compound & case & functional & remark & result \\
\hline
bare β-Si3N4(10-10) & C atom (in C5H7O2; bonded to 3 H and C; one of 2 alike) of reacted acetylacetone (enol) (split into C5H7O2 (on Si) and H (on N)), coverage 0.76 per nm² & PBEsol ΔSCF on r2SCAN+rVV10 geometries & its lab check passed, but had no case like this; other products may be lower; less sure, as electrons probably drifted into a level that the hole pulls down & core-level C 1s binding energy (from the vacuum level of the adsorbate-free surface, calibrated to one measured line) 290.99 eV \\
Ir(111)-(2×2) with 0.25 ML of O in fcc sites & C atom (in C3H9AlN; bonded to 3 H and N; one of 3 alike) of reacted AlH3(NMe3) (split into C3H11AlN (on Ir and O) and H (on Ir)), coverage 0.98 per nm² & RPBE ΔSCF on r2SCAN+rVV10 geometries & its lab check passed, but had no case like this; other products may be lower; the hole is probably overscreened in this small cell & core-level C 1s binding energy (from the Fermi level, calibrated to one measured line) 286.98 eV \\
clean diamond(100)-(2×1) surface with symmetric dimers & surface C atom (bonded to H and 3 C; 0.1 Å above the adsorbate-free surface's top heavy atom) beside reacted MeOH (split into CH3O (on C) and H (on C)), coverage 0.99 per nm² & HSE06 ΔSCF on r2SCAN+rVV10 geometries & other products may be lower & core-level C 1s binding energy (from the vacuum level of the adsorbate-free surface, calibrated to one measured line) 290.55 eV; core-level C 1s binding-energy shift (relative to the substrate's own line) -0.45 eV \\
α-cristobalite SiO$_{2}$(101) surface with 4.9 single silanol groups per nm² & C atom (in C5H5FeO3; bonded to H, 2 C and Fe; one of 3 alike) of the adsorbed product of the step O-Fe(C5H5)* + O3 → O-Fe(C5H5O3)* (earlier: FeCp2 binds at O-H and loses Cp as CpH), coverage 0.61 per nm² & r2SCAN ΔSCF on r2SCAN+rVV10 geometries & its lab check passed, but had no case like this; the product may have lower forms; less sure, as electrons probably drifted into a level that the hole pulls down & core-level C 1s binding energy (from the vacuum level of the adsorbate-free surface, calibrated to one measured line) 290.18 eV \\
distorted cubic TaN(100) without adsorbates & C atom (bonded to 3 H and N; one of 4 alike) of intact adsorbed W(NtBu)2(NMe2)2, coverage 0.65 per nm² & PBEsol ΔSCF on r2SCAN+rVV10 geometries & its lab check passed, but had no case like this; the thin slab distorts; the surface is metastable, as it has a lower form; the slab is probably too thin, so it may be 0.4 eV off; at best metastable, as a reacted form is lower; a bond of the surface opens & core-level C 1s binding energy (from the Fermi level, calibrated to one measured line) 285.87 eV \\
pristine NiSi(010) in the Pnma setting with b as the smallest lattice parameter & C atom (bonded to H, 2 C and Co, and to Ni of the surface) of intact adsorbed CoCp2, coverage 0.89 per nm² & RPBE ΔSCF on r2SCAN+rVV10 geometries & its lab check passed, but had no case like this; the thin slab distorts; the surface is metastable, as it has a lower form; partly dissociated, with a bond stretched by over 18%; a bond of the surface opens & core-level C 1s binding energy (from the Fermi level, calibrated to one measured line) 284.62 eV \\
bare TiN(100) & C atom (bonded to 3 H and F) of intact adsorbed CH3F, coverage 0.86 per nm² & r2SCAN ΔSCF on r2SCAN+rVV10 geometries & its lab check passed, but had no case like this; the hole is probably overscreened in this small cell & core-level C 1s binding energy (from the Fermi level, calibrated to one measured line) 288.22 eV \\
amorphous HfO$_{2}$ with 6.7 OH groups/nm² & C atom (bonded to 2 H, N and C; one of 2 alike) of intact adsorbed SiH3(NEt2), coverage 0.84 per nm² & HSE06 ΔSCF on r2SCAN+rVV10 geometries & its lab check passed, but had no case like this; one small patch, and a learned potential made the glass & core-level C 1s binding energy (from the vacuum level of the adsorbate-free surface, calibrated to one measured line) 290.46 eV \\